the intermediate in the aqueous cleavage of the Sc-O bond of ScCl2(H2O)-OSc(OH)2(H2O) (a cluster model of Sc2O3) by HF, 3 further explicit waters, etchant at 1 mol/L, a path on which the metal first binds the new group; at this point: with the bond whole and a new group other than water on the metal / B3LYP-D4/C-PCM / Sc–O_LG distance (LG: leaving group): 2.109 angstrom / internuclear separation R(Sc–F) of the new bond: 1.936 angstrom / entering group–reaction centre–leaving group bond angle: 94 degrees